{"formula": "Se-substituted InN (P63mc, N-site dopant fraction 1.39%, dopant density 4.5×10²⁰ cm⁻³)", "case": "periodic array of neutral dopants, at the undoped r2SCAN lattice, no spin-orbit coupling", "xc": "TASK on r²SCAN geometries", "remark": "the same calculation in HSE06 missed its lab check", "rigid-band optical mass m*_opt along c of the undoped crystal at matched electron density [mₑ]": 0.288, "in-plane (⊥ c) electron optical mass for the rigid-band host at equal carrier concentration [mₑ]": 0.318}
{"formula": "Si-substituted InAlP2 (P-4m2, 12.5% of the In sublattice, dopant concentration 1.4×10²¹ cm⁻³)", "case": "ordered alloy, periodic array of neutral dopants, at the undoped r2SCAN lattice, no spin-orbit coupling", "xc": "TASK on r²SCAN geometries", "remark": "the same calculation in HSE06 missed its lab check", "rigid-band optical mass m*_opt along c of the undoped crystal at matched electron density [mₑ]": 0.381, "in-plane (⊥ c) electron optical mass for the rigid-band host at equal carrier concentration [mₑ]": 0.504}
{"formula": "Si-doped GaAlAs2 (P-4m2, 6.25% of Ga sites substituted, 6.8×10²⁰ cm⁻³)", "case": "ordered alloy, periodic array of neutral dopants, at the undoped r2SCAN lattice, no spin-orbit coupling", "xc": "r2SCAN", "remark": "the same calculation in HSE06 missed its lab check", "rigid-band optical mass m*_opt along c of the undoped crystal at matched electron density [mₑ]": 0.387, "in-plane (⊥ c) electron optical mass for the rigid-band host at equal carrier concentration [mₑ]": 0.306}
{"formula": "2H-MoSe2 (P63/mmc) with Re on 4.17% of the Mo sites (6.7×10²⁰ cm⁻³)", "case": "bulk layered crystal, periodic array of neutral dopants, at the undoped r2SCAN+rVV10 lattice, no spin-orbit coupling", "xc": "TASK on r²SCAN+rVV10 geometries", "remark": "the same calculation in HSE06 missed its lab check", "rigid-band optical mass m*_opt along c of the undoped crystal at matched electron density [mₑ]": 1.23, "in-plane (⊥ c) electron optical mass for the rigid-band host at equal carrier concentration [mₑ]": 0.633}